Computed values

Mg at the Σ9 (111)/(-1-15)[1-10] asymmetric tilt grain boundary in fcc Cu, one solute atom per 1.00 nm² / r²SCAN (remark: not checked against measurements) / solute energy at the most stable free-surface site on either side of the fracture, relative to substitutional solution in bulk Cu (negative = segregates): -0.82 eV